First-principles data

Q: What does HSE06 hybrid DFT give for BiO2 in P4_2/mnm, no. 136 (initial structure: Imma) (remark: doubtful: it includes the strain energy of another functional's geometry)?
A: The ΔE relative to the rutile structure is -0.64 meV/atom.